First-principles data

LDA on r2SCAN+rVV10 geometries predicts that a freestanding ($\bar{1}$11)-oriented monoclinic HfO$_2$ (P21/c) thin film with a thickness of 6 cation layers (Hf-site Dy doping in the second metal layer, 2 Dy and 1 vacant O site per 44 Å² of film, uncapped) (remark: not checked against measurements) has a solution energy (taking up bixbyite Dy2O3 and giving off monoclinic HfO2) of 0.336 eV per Dy and a ΔE$_{vac}$(doped) − ΔE$_{vac}$(undoped) with ΔE$_{vac}$ taken as dopant-side face minus far face of -0.07 eV.